An H atom (of a hydroxyl; nearest O at 0.990 and 1.66 Å; its O has Zn at 2.01 Å (which has 4 O), Ga at 2.09 Å (5 O), In at 2.25 Å (6 O)) at interstitial H (charge -1; as a hydroxyl; nearest metals Zn at 2.4 Å, Ga at 2.4 Å, Ga at 2.5 Å, Ga at 2.6 Å and In at 2.7 Å) in low-density a-InGaZnO4 model with ρ = 5.53 g·cm⁻³ was studied in r2SCAN (remark: such values missed their lab check, which had only other elements; a learned potential made the glass; metals trap two of the electrons, and in HSE06 such forms are almost never as stable as charge +1; includes a lasting rearrangement of the glass), where its ²H quadrupolar coupling constant (C_Q) equals 0.208 MHz and its η (EFG) equals 0.05.